First-principles data

Formula, Space group, Case, Theory, Mean electronic relative permittivity, Long-wavelength refractive index (mean over directions), Birefringence (extraordinary less ordinary index), experimental value
3C-germanium carbide, -, -, DFT (LDA), 7.900, 2.811, 0.000, -
cubic K2SiF6, Fm-3m, +3% biaxial strain in the (001) plane, DFT-PBEsol, 1.832, 1.353, -0.003, "unstrained K2SiF6 (I1_1 type, Fm-3m): refractive index 1.3391 (at 589 nm)"